Calculated properties

1. mercury diiodide, Cd replacing Hg in a sheet, 1 in 8: LDA calculated largest energy gap near the Fermi level 2.034 eV, calculated energy separation between the highest filled and lowest empty states 2.034 eV